DFT results

[PBEsol] hydroxylated α-Al2O3(0001) with a bridging OH density of 15.3 nm⁻², band of the rock of CH3 bonded to O (2 modes per cell) at the reacting site after the step O-H* + Hf(MeCp)2Me(OMe) → O-Hf(MeCp)2(OMe)* + CH4, lateral cell size 1.4 nm² (remark: such values missed their lab check in r2SCAN+rVV10; the product may have lower forms): intensity-weighted average harmonic wavenumber = 1160 cm-1
[r2SCAN+rVV10] hydroxylated (-111) surface of monoclinic HfO2 with 2.3 terminal OH/nm² and 2.3 bridging OH/nm², band of the skeletal bend at Hf bonded to seven O (mixed with the skeletal bend at Mo bonded to Cl and four O; 3 modes per cell) at the reacting site after the step O-H* + MoO2Cl2 → O-MoO2Cl* + HCl, lateral cell size 1.3 nm² (remark: such values missed their lab check in r2SCAN+rVV10; the product may have lower forms; less sure, as it couples to atoms that were held): intensity-weighted average harmonic wavenumber = 514 cm-1, ν̃_harm with H replaced by ²H = 509 cm-1
[ωB97X-D3(BJ)] gaseous SOCl2⁺, doublet, cation of: thionyl chloride: harmonic wave number ν̃ of vibration 1 of 6 in order of increasing energy = 219 cm-1, harmonic wave number ν̃ of vibration 2 of 6 in order of increasing energy = 319 cm-1, harmonic wave number ν̃ of vibration 3 of 6 in order of increasing energy = 354 cm-1, harmonic wave number ν̃ of vibration 4 of 6 in order of increasing energy = 526 cm-1, harmonic wave number ν̃ of vibration 5 of 6 in order of increasing energy = 612 cm-1, harmonic wave number ν̃ of vibration 6 of 6 in order of increasing energy = 1262 cm-1
[r2SCAN+rVV10] α-cristobalite SiO2(101) with 4.9 single silanols per nm², band of the Si-O stretch of OH bonded to Si (mixed with the bend of OH bonded to Si; motion of the slab's own bonds; the lower in wavenumber of 2 such; 7 modes per cell), 1.6 nm² cell (remark: such values missed their lab check in r2SCAN+rVV10): intensity-weighted average harmonic wavenumber = 889 cm-1, ν̃_harm with H replaced by ²H = 905 cm-1